## clean Ru(0001) surface, reaction HfCl4 → HfCl3* + Cl* at a full inhibitor layer of iodoethane (bound by EtI → C2H4* + I* + ½ H2; 2.5 per nm²), 1.57 nm² supercell, gas pressure 10 Pa
transition-state theory on optB88-vdW//r2SCAN+rVV10 results
remark: not checked against measurements; an unconfirmed saddle; the inhibitors move aside, over an unknown barrier; with estimated vibrations
k<sub>B</sub> T² d ln k/dT for the reaction from the adsorbed state at 250 °C: 0.89 eV
log10 of the first-order rate constant for reaction of the adsorbed species, in s⁻¹, at 250 °C: 4.6
log10 of the backward rate constant (s⁻¹) at 250 °C: 3.6
log10 of the forward turnover frequency in s⁻¹ at 250 °C, neglecting the reverse reaction: -5.4

## amorphous Al<sub>2</sub>O<sub>3</sub> with 7.2 OH/nm², reaction Mo(CO)6 → Mo(CO)5* + CO at a full inhibitor layer of (dimethylamino)trimethylsilane (bound by SiMe3(NMe2) + H* → SiC3H9* + C2H7N; 2.7 per nm²), 1.11 nm² supercell, gas pressure 10 Pa
transition-state theory on optB88-vdW//r2SCAN+rVV10 results
remark: not checked against measurements; from a constrained structure, not a true saddle; one patch of a glass that a learned potential made; the slab has a lower form; with estimated vibrations
k<sub>B</sub> T² d ln k/dT for the reaction from the adsorbed state at 250 °C: 2.18 eV
log10 of the first-order rate constant for reaction of the adsorbed species, in s⁻¹, at 250 °C: -8.8
log10 of the backward rate constant (s⁻¹) at 250 °C: 12.4
log10 of the reaction probability per surface collision at 250 °C: -18.3

## bare W(110), reaction Mo(PhEt)2 → C16H19Mo* + H* (by C-H scission; Mo(PhEt)2 = bis(ethylbenzene)molybdenum) at a full inhibitor layer of pyridine (bound by pyridine → C5H4N* + ½ H2; 4.7 per nm²), less one molecule per cell,, 1.48 nm² cell, gas at 10 Pa
transition-state theory on optB88-vdW//r2SCAN+rVV10 results
remark: not checked against measurements; a spectator ligand has slipped on or left its metal; other bonds change too; the inhibitors move aside, over an unknown barrier; with estimated vibrations
k<sub>B</sub> T² d ln k/dT for the reaction from the adsorbed state at 250 °C: 0.95 eV
log10 of the first-order rate constant for reaction of the adsorbed species, in s⁻¹, at 250 °C: 2.5
log10 of the backward rate constant (s⁻¹) at 250 °C: 5.6

## amorphous SiO<sub>2</sub> with 4.1 OH/nm², reaction [C2H3O2]* + Ti(NMe2)4 → NMe2* + [C2H3O2]Ti(NMe2)3 (Ti(NMe2)4 = tetrakis(dimethylamido)titanium) at a full inhibitor layer of acetic acid (bound by AcOH + OH* → C2H3O2* + H2O; 3.4 per nm²), 1.45 nm² supercell, gas pressure 10 Pa
transition-state theory on optB88-vdW//r2SCAN+rVV10 results
remark: not checked against measurements; from a constrained structure, not a true saddle; one patch of a glass that a learned potential made; the slab has a lower form; with estimated vibrations
k<sub>B</sub> T² d ln k/dT for the reaction from the adsorbed state at 250 °C: 0.75 eV
log10 of the first-order rate constant for reaction of the adsorbed species, in s⁻¹, at 250 °C: 1.1
log10 of the backward rate constant (s⁻¹) at 250 °C: 10.0
log10 of the reaction probability per surface collision at 250 °C: -9.4

## Si(110) slab with one H adsorbed on each Si atom of the top layer, reaction Si-H* + B2H6 → Si-B2H5* + H2, 1.25 nm² supercell, gas pressure 10 Pa
transition-state theory on rev-vdW-DF2//r2SCAN+rVV10 results
remark: this method missed its lab check on sticking probabilities; a lower path may exist
k<sub>B</sub> T² d ln k/dT for the reaction from the adsorbed state at 250 °C: 1.59 eV
log10 of the first-order rate constant for reaction of the adsorbed species, in s⁻¹, at 250 °C: -3.7
log10 of the backward rate constant (s⁻¹) at 250 °C: 8.8
log10 of the reaction probability per surface collision at 250 °C: -17.1

## bare TiN(100), reaction [C4H7O]* + Ru(PhEt)(Et-chd) → [C4H7O]Ru(PhEt)* + Et-chd (Ru(PhEt)(Et-chd) = (1-ethyl-1,4-cyclohexadiene)(ethylbenzene)ruthenium) at a full inhibitor layer of butanal (bound by butanal → C4H7O* + ½ H2; 5.6 per nm²), 1.78 nm² cell, gas at 10 Pa
transition-state theory on optB88-vdW//r2SCAN+rVV10 results
remark: not checked against measurements; from a constrained structure, not a true saddle; its electronic state is in doubt; with estimated vibrations
k<sub>B</sub> T² d ln k/dT for the reaction from the adsorbed state at 250 °C: 5.10 eV
log10 of the first-order rate constant for reaction of the adsorbed species, in s⁻¹, at 250 °C: -35.2

## clean C54-TiSi<sub>2</sub>(001), reaction HfCl4 → HfCl3* + Cl* at a full inhibitor layer of pyridine (bound by pyridine → C5H4N* + H*; 3.8 per nm²), less one molecule per cell,, 1.57 nm² supercell, gas pressure 10 Pa
transition-state theory on optB88-vdW//r2SCAN+rVV10 results
remark: not checked against measurements; a higher saddle may lie on the way; the slab has a lower form; with estimated vibrations
k<sub>B</sub> T² d ln k/dT for the reaction from the adsorbed state at 250 °C: 0.61 eV
log10 of the first-order rate constant for reaction of the adsorbed species, in s⁻¹, at 250 °C: 7.3
log10 of the backward rate constant (s⁻¹) at 250 °C: 12.7
log10 of the forward turnover frequency in s⁻¹ at 250 °C, neglecting the reverse reaction: 2.5

## chlorinated m-HfO<sub>2</sub>(-111) (2.3 terminal Cl/nm², 6.9 bridging Cl/nm²), reaction Cl* + SiMe3(NMe2) → NMe2* + SiMe3Cl (SiMe3(NMe2) = (dimethylamino)trimethylsilane), 1.31 nm² supercell, gas pressure 10 Pa
transition-state theory on rev-vdW-DF2//r2SCAN+rVV10 results
remark: this method missed its lab check on sticking probabilities; includes the strain of a crowded layer
k<sub>B</sub> T² d ln k/dT for the reaction from the adsorbed state at 250 °C: 2.80 eV
log10 of the first-order rate constant for reaction of the adsorbed species, in s⁻¹, at 250 °C: -17.2
log10 of the backward rate constant (s⁻¹) at 250 °C: -11.1
log10 of the reaction probability per surface collision at 250 °C: -31.1

## clean Mo(110) surface, reaction Mo(NtBu)2(NMe2)2 → Mo(NtBu)2(NMe2)* + NMe2* (Mo(NtBu)2(NMe2)2 = bis(tert-butylimido)bis(dimethylamido)molybdenum) at a full inhibitor layer of acetylacetone (enol) (bound by Hacac → C5H7O2* + ½ H2; 3.3 per nm²), less one molecule per cell,, 1.54 nm² supercell, gas pressure 10 Pa
transition-state theory on r2SCAN+rVV10 results
remark: not checked against measurements; with estimated vibrations
k<sub>B</sub> T² d ln k/dT for the reaction from the adsorbed state at 250 °C: 1.58 eV
lg(A/s⁻¹) for the forward reaction of the adsorbed reactant, T = 250 °C: 8.5
log10 of the first-order rate constant for reaction of the adsorbed species, in s⁻¹, at 250 °C: -6.7
log10 of the forward turnover frequency in s⁻¹ at 250 °C, neglecting the reverse reaction: -14.1

## amorphous Si3N4 with 4.3 NH2 and 4.3 NH per nm², reaction [C5H7O2]* + Ru(tmm)(CO)3 → [C5H7O2]Ru(tmm)(CO)2* + CO (Ru(tmm)(CO)3 = tricarbonyl(trimethylenemethane)ruthenium) at a full inhibitor layer of acetylacetone (enol) (bound by Hacac + NH2* → C5H7O2* + NH3; 3.4 per nm²), 1.16 nm² cell, gas at 10 Pa
transition-state theory on ωB97M-V//r2SCAN+rVV10 results
remark: not checked against measurements; from a constrained structure, not a true saddle; its edge-sharing tetrahedra may be unusually reactive; one patch of a glass that a learned potential made; the slab has a lower form; with estimated vibrations
k<sub>B</sub> T² d ln k/dT for the reaction from the adsorbed state at 250 °C: 1.96 eV
log10 of the first-order rate constant for reaction of the adsorbed species, in s⁻¹, at 250 °C: -5.4
log10 of the backward rate constant (s⁻¹) at 250 °C: 3.3
log10 of the reaction probability per surface collision at 250 °C: -19.0

## adsorbate-free (111) surface of CoSi<sub>2</sub> whose outermost trilayer is Si-Co-Si, reaction SiMe3(NMe2) → C5H14NSi* + H* (by C-H scission; SiMe3(NMe2) = (dimethylamino)trimethylsilane), 1.10 nm² supercell, gas pressure 10 Pa
transition-state theory on optB88-vdW//r2SCAN+rVV10 results
remark: r2SCAN+rVV10 missed its lab check on sticking probabilities
k<sub>B</sub> T² d ln k/dT for the reaction from the adsorbed state at 250 °C: 0.53 eV
log10 of the first-order rate constant for reaction of the adsorbed species, in s⁻¹, at 250 °C: 9.7
log10 of the backward rate constant (s⁻¹) at 250 °C: 8.6
log10 of the reaction probability per surface collision at 250 °C: -1.2

## bare Pt(111), reaction HfCl4 → HfCl3* + Cl* at a full inhibitor layer of acetylacetone (enol) (bound by Hacac → C5H7O2* + ½ H2; 2.4 per nm²), less one molecule per cell,, 1.67 nm² cell, gas at 10 Pa
transition-state theory on optB88-vdW//r2SCAN+rVV10 results
remark: not checked against measurements; from a constrained structure, not a true saddle; with estimated vibrations
k<sub>B</sub> T² d ln k/dT for the reaction from the adsorbed state at 250 °C: 0.33 eV
log10 of the first-order rate constant for reaction of the adsorbed species, in s⁻¹, at 250 °C: 10.0
log10 of the backward rate constant (s⁻¹) at 250 °C: 12.9
log10 of the forward turnover frequency in s⁻¹ at 250 °C, neglecting the reverse reaction: 4.1

## clean Cu(111) surface, reaction HfCp(NMe2)3 → C11H22HfN3* + H* (by C-H scission; HfCp(NMe2)3 = (cyclopentadienyl)tris(dimethylamido)hafnium) at a full inhibitor layer of hexanethiol (bound by HexSH → C6H13S* + ½ H2; 6.1 per nm²), less one molecule per cell,, 1.48 nm² supercell, gas pressure 10 Pa
transition-state theory on r2SCAN+rVV10 results
remark: not checked against measurements; a lower path may exist; a surface atom is drawn up, over an unknown barrier; from a constrained structure, not a true saddle; with estimated vibrations
k<sub>B</sub> T² d ln k/dT for the reaction from the adsorbed state at 250 °C: 4.23 eV
lg(A/s⁻¹) for the forward reaction of the adsorbed reactant, T = 250 °C: 12.7
log10 of the first-order rate constant for reaction of the adsorbed species, in s⁻¹, at 250 °C: -28.0
log10 of the reaction probability per surface collision at 250 °C: -42.4

## hydroxylated monoclinic ZrO2(-111), with 4.5 bridging OH per nm², reaction O-H* + MoCl5 → O-MoCl4* + HCl, 1.33 nm² cell, gas at 10 Pa
transition-state theory on rev-vdW-DF2//r2SCAN+rVV10 results
remark: this method missed its lab check on sticking probabilities; a lower path may exist; includes a rearrangement of the surface; with estimated vibrations
k<sub>B</sub> T² d ln k/dT for the reaction from the adsorbed state at 250 °C: 1.07 eV
log10 of the first-order rate constant for reaction of the adsorbed species, in s⁻¹, at 250 °C: 2.6